[HSE06 on r2SCAN geometries] a-InZnO (In:Zn = 5:1), O atom (bonded to 3 In and 1 Zn; 3.82 Å from the defect) at two interstitial H from a split H2 (charge 0; as one H on metal and a hydroxyl; the metals nearest to either H are In at 1.8 Å, Zn at 2.3 Å, Zn at 2.4 Å, In at 2.8 Å and In at 2.8 Å) (remark: such values missed their lab check; a learned potential made the glass): ¹⁷O C_Q = -2.93 MHz